Compound  Symmetry  Functional  Lowest zone-center optical phonon frequency (negative if imaginary) [1/cm]
GaB$_{4}$P$_{4}$Sb  Imm2, No. 44  DFT-r2SCAN  103.2